[r²SCAN] Sr2LaMg2In2 [R-3m, rhombohedral]: bulk resistivity times mean free path along the axis where the product is largest = 41.2 ×10⁻¹⁶ Ω m², spin polarization of the current = -19 %
[r2SCAN+rVV10] FrNiPS4 [I4/mcm, tetragonal]: principal EFG component V_zz at the P site = -0.87 ×10²¹ V/m², P-site field-gradient asymmetry parameter = 0.00, principal EFG component V_zz at the S site = 15.7 ×10²¹ V/m², S-site field-gradient asymmetry parameter = 0.72, absolute value of the nuclear quadrupole coupling constant of sulfur = 26.3 MHz, highest S NQR frequency = 14.2 MHz
[r²SCAN] La2YCo2B2N3 [I4/mmm, tetragonal]: net magnetic moment μ = 0.00 μB/atom
[r2SCAN+rVV10 shifted to the HSE06 gap] Rb3Mg2Br2Cl5 [I4/mmm, tetragonal]: n(E ⊥ c) at 589 nm = 1.70, refractive index for 589 nm light polarised parallel to the c-axis = 1.72
[HSE] BaCuBr3 [P21/c]: computed smallest direct band-gap energy E_g,dir = 4.13 eV, bandgap calculated with spin–orbit coupling (SOC) = 4.12 eV
[r2SCAN+U] LaMn4Am3O12 [Pm, monoclinic]: saturation magnetisation μ_0M_s = 0.095 T, spin polarisation P(E_F) = 26 %
[r²SCAN] Rb2PdF6 [Fm-3m, cubic]: bulk-to-shear modulus ratio = 2.09, longitudinal speed of sound = 2.80 km s⁻¹, v_t = 1.52 km s⁻¹, Debye-averaged speed of sound = 1.69 km s⁻¹, T_Debye = 195 K, minimum lattice thermal conductivity = 0.49 W m-1 K-1
[r2SCAN+U] CrVO4-III: largest on-site spin moment (sphere-integrated) = 2.38 Bohr magnetons, avg. spin splitting (VBM − 1 eV to VBM) = 0.021 eV, mean spin-splitting energy over the first 1 eV of the unoccupied bands = 0.039 eV, E(best non-AM order) − E(best AM order) = 2.2 meV per magnetic atom [experiment: ordered moment = 2.1 μB (for Cr, 4.2 K)]
[r2SCAN+rVV10] orthorhombic TlBr: hole density-of-states effective mass = 0.81 m₀, N_V (300 K) = 1.8e+19 per cm³, ΔE(VB1–VB2) = 0.08 eV
[r²SCAN] Mg15Bi [P-6m2]: total DOS at the Fermi energy calculated with SOC = 0.37 per eV per atom
[r2SCAN+rVV10] NpTe3 [Cmcm, orthorhombic]: density of states at the Fermi level = 0.28 per eV per atom
[r²SCAN] Ca2Bi2O7 [Imma]: E_g (r2SCAN, no SOC) = 1.00 eV
[r²SCAN] CuNbO3 [C2/m, monoclinic]: 44 component of the elastic stiffness tensor in Voigt notation = 19.3 GPa, 55 component of the elastic stiffness tensor in Voigt notation = 45.9 GPa, 66 component of the elastic stiffness tensor in Voigt notation = 11.6 GPa, 15 component of the elastic stiffness tensor in Voigt notation = -27.0 GPa, 25 component of the elastic stiffness tensor in Voigt notation = -13.6 GPa, 35 component of the elastic stiffness tensor in Voigt notation = -67.7 GPa
[r²SCAN] La2Co3PdAs4 [P-4m2, tetragonal]: La 5d PDOS per atom integrated over occupied states = 2.3, La 4f PDOS per atom integrated over occupied states = 0.2, normalized first moment of the occupied La 4f projected density of states about E_F = -1.89 eV, Co 3d PDOS per atom integrated over occupied states = 7.9, normalized first moment of the occupied Co 3d projected density of states about E_F = -1.84 eV, Pd 4d PDOS per atom integrated over occupied states = 9.3
[r²SCAN] GdAuIn [P-62m, hexagonal]: plasma frequency ω_p = 2.59 eV, root mean square (RMS) electron velocity on the Fermi surface = 4.07 ×10⁵ m/s, ρ_0λ product = 33.7 ×10⁻¹⁶ Ω m², minimum plasma energy ħω_p = 1.78 eV, maximum plasma energy ħω_p = 3.72 eV, electrical resistivity times electron mean free path (ρ·λ) for transport along the best axis = 17.7 ×10⁻¹⁶ Ω m²
[r2SCAN+rVV10] Cs2PtBr2Cl4 [I4/mmm, tetragonal]: electron band mass = 0.70 m₀